Simulation summary

Ru(0001), with a quarter layer of O in hcp hollows (2×2), C atom (bonded to 3 H and C; one of 2 alike) of intact adsorbed Hf(MeCp)2Me(OMe), coverage 0.57 per nm² | RPBE ΔSCF on r²SCAN+rVV10 geometries (remark: its lab check passed, but had no case like this; at best metastable, as a reacted form is lower) | C 1s BE (vs. EF, one-point calibration to experiment): 284.46 eV